Task: estimate the r2SCAN+rVV10 result for the reaction O-Ti(OMe)3* + H2O → O-Ti(OH)(OMe)2* + MeOH (co-reactant's ligand exchange; following O-H* + Ti(OMe)4 → O-Ti(OMe)3* + MeOH; the grafted Ti is bonded to one O and one OH of the surface) on OH-terminated anatase TiO2(001) with 4.7 terminal OH groups per nm² (1.28 nm² surface cell) (remark: the saddle covers only a later part of the step).
Answer: transition-state interatomic distance of the Ti–O bond made in the reaction 2.04 Å, distance between H and O at the transition state, the shorter of two bonds the reaction forms 0.97 Å, distance between H and O at the transition state, the longer of two bonds the reaction forms 1.16 Å, R(O-H) in the transition-state geometry, shorter of the two bonds broken 1.24 Å, TS bond length of the longer of the two O–H bonds that are cleaved 3.90 Å and R(Ti-O) in the transition-state geometry, shorter of the two bonds broken 2.19 Å